Computed values

Q: What does HSEsol give for Fe substituting for Pt in EuPt2 [Fd-3m] (1 in 16) (remark: doubtful)?
A: The near-Fermi-level density of states (DOS, window half-width ≈ 0.4 eV) is 0.513 states/eV per atom.

Task: estimate the AM05 result for CuLuSrSe3 [Cmcm].
Answer: calculated largest eigenvalue gap in the neighborhood of the Fermi level 1.083 eV and calculated occupied-unoccupied gap 1.083 eV

Task: estimate the DFT (r2SCAN) result for the (10-10) surface plane of In3PdCa3Ge2 [P-62m] (12.6 Å slab).
Answer: near-Fermi-level density of states (DOS, window half-width ≈ 0.2 eV) 0.485 states/eV per atom

Q: What does DFT (r2SCAN) give for the (001) surface plane of Cu4Y3Si2 [C2/m] (7.7 Å slab)?
A: The average nearest-neighbour interatomic distance is 2.491 Å, the height difference between the highest and lowest nuclei in the film is 5.529 Å and the minimum nearest-neighbour distance is 2.280 Å.

Q: What does hybrid DFT (HSE06) give for the (101) surface plane of ZnIr3Fe2 [P4/mmm] (7.8 Å slab)?
A: The net spin moment is 1.35 μB per atom.

Task: estimate the optB88-vdW result for Sb substituting for Ta in TaWS3Se [Cm] (16.7% Sb).
Answer: near-Fermi-level density of states (DOS, window half-width ≈ 0.4 eV) 0.334 states/eV per atom

Task: estimate the OFR2 result for the neutral Sc vacancy (site 3 of 3) in Sc2GeO5 [C2/c] (relative to the pure elements, supercell of 48 atoms) (remark: doubtful: it includes the strain energy of another functional's geometry).
Answer: ΔEf 14.72 eV

Task: estimate the hybrid DFT (HSE06) result for the (100) surface plane of Pb3SSeTe [C2/m] (19.5 Å slab).
Answer: surface energy σ 0.29 J m-2

Task: estimate the hybrid DFT (HSE06) result for Ti4Mg2CN [P-3m1].
Answer: near-Fermi-level density of states (DOS, window half-width ≈ 0.4 eV) 0.439 states/eV per atom

Q: What does DFT (r2SCAN) give for Cr2Nb2C3Si [P3m1]?
A: The length of lattice vector a is 3.086 Å and the lattice constant c is 22.21 Å.

Q: What does DFT (r2SCAN) give for RuWV4 [Cmmm]?
A: The length of lattice vector a is 4.245 Å, the lattice constant b is 9.042 Å, the lattice constant c is 4.248 Å, the density is 9.954 g/cm3, the average nearest-neighbour interatomic distance is 2.597 Å and the minimum nearest-neighbour distance is 2.589 Å.

Q: What does mBEEF give for the (100) surface plane of CdBa2B2O6 [C2/m] (12.7 Å slab)?
A: The calculated bandgap is 3.15 eV.

Q: What does HSE12s give for a nanosheet of Nb2CSe2 [R-3m] (2L)?
A: The near-Fermi-level density of states (DOS, window half-width ≈ 0.2 eV) is 0.198 states/eV per atom.

Q: What does DFT (r2SCAN) give for the (11-20) surface plane of Ni2PdCo3 [P-6m2] (5.1 Å slab)?
A: The near-Fermi-level density of states (DOS, window half-width ≈ 0.2 eV) is 0.958 states/eV per atom and the largest local magnetic moment (spin contribution) is 2.183 μB.

Task: estimate the DFT-PBEsol result for the (100) surface plane of NiCoCaGe2 [I-4m2] (7.9 Å slab).
Answer: vacuum work function 4.05 eV

Task: estimate the DFT (r2SCAN) result for the neutral Mn vacancy in SnMnNa2O4 [P2/m] (relative to the pure elements, supercell of 32 atoms).
Answer: ΔEf 1.97 eV

Task: estimate the DFT (r2SCAN) result for the (11-20) surface plane of PdSrSb [P-6m2] (4.5 Å slab).
Answer: near-Fermi-level density of states (DOS, window half-width ≈ 0.2 eV) 1.030 states/eV per atom

Task: estimate the DFT-PBEsol result for the (0001) surface plane of In3Zr3Sc [P63/m] (12.2 Å slab).
Answer: surface energy σ 1.30 J m-2

Q: What does DFT (r2SCAN) give for a Si substitutional on N (site 2 of 6) in ordered In0.5Al0.5N [Cm] (1/16 substitution)?
A: The length of lattice vector a is 10.90 Å, the lattice constant b is 6.652 Å, the lattice constant c is 7.980 Å, the ⟨dNN⟩ (dopant site, 4-fold coordination) is 2.334 Å and the relative change in mean atomic volume is 4.490 %.

Q: What does r2SCAN+D3(BJ) give for the (110) surface plane of PtY5Te4 [I4/mmm] (11.9 Å slab)?
A: The surface energy σ is 0.67 J m-2.

Q: What does r2SCAN+D3(BJ) give for Pt2SnSe6 [P-31m] (remark: doubtful)?
A: The conduction-band effective mass is 0.57 m_e.

Task: estimate the DFT (r2SCAN) result for Ba4Bi2S [C2/m].
Answer: volume 41.5 Å3/atom

Q: What does DFT (r2SCAN) give for B substituting for Ga (next to 3 P and 1 Sb) in Ga2Al2P3Sb [Pm] (1 in 8)?
A: The length of lattice vector a is 5.570 Å, the lattice constant b is 3.933 Å, the lattice constant c is 7.899 Å, the ⟨dNN⟩ (dopant site, 4-fold coordination) is 2.132 Å and the relative change in mean atomic volume is -2.971 %.

Task: estimate the DFT-PBEsol result for Li2RbCsBr4 [Imm2] (remark: doubtful).
Answer: hole effective mass (harmonic mean over directions) 1.129 m_e, Poisson's ratio νH in the Hill approximation 0.310, polycrystalline shear wave velocity 1.410 km/s and Debye temperature ΘD from the average sound velocity 148.1 K